Computed values

crystal & case & functional & remark & log10 of the rate constant of crossing the barrier in s⁻¹ (400 °C) & log10 of the rate constant of crossing the barrier in s⁻¹ (600 °C) & log10 of the rate constant of crossing the barrier in s⁻¹ (800 °C) & log10 of the rate constant of crossing the barrier in s⁻¹ (1000 °C) \\
\hline
otherwise clean Si(001)-2×1, calculated in a cell of four dimers & reaction H* + H* → H2(g) (recombinative desorption) at the two atoms of one dimer (Si-H and Si-H), 1.18 nm² slab cell & transition-state theory on RPBE//r2SCAN+rVV10 & r2SCAN+rVV10 missed its lab check on barriers & -3.4 & 0.5 & 2.9 & 4.6 \\
otherwise clean Si0.5Ge0.5(001)-2×1, strained to the lattice of Si (−2.0%) & reaction Cl* + H* → HCl(g) (recombinative desorption) at neighbouring atoms of two dimers in one row (Si-Cl and Ge-H), 2.36 nm² cell & transition-state theory on r2SCAN+rVV10 & this method missed its lab check on barriers; one random arrangement of the alloy; the products lie above the transition state; the saddle may be that of another motion & -0.3 & 2.9 & 4.9 & 6.3 \\